DFT results

The recoil ejection of CuH from the surface of clean Cu(111) surface after addition of 4.6 H/nm² (outward-normal kick to the whole CuH group incl. shared ligands, 9 Cu-Cu, 1 Cu-H and 2 H-Cu bonds to the surface, Cu 0.91 Å below the highest atom, 0.66 nm² cell, 0 K, single trajectory at 5.276 eV recoil) was studied in r2SCAN molecular dynamics, where its vertical displacement of CuH at 13.99 fs equals 0.550 angstrom, its vertical displacement of CuH at 27.17 fs equals 1.04 angstrom, its vertical displacement of CuH at 40.34 fs equals 1.50 angstrom, its vertical displacement of CuH at 57.94 fs equals 2.05 angstrom, its vertical displacement of CuH at 75.54 fs equals 2.50 angstrom and its vertical displacement of CuH at 102.15 fs equals 3.02 angstrom.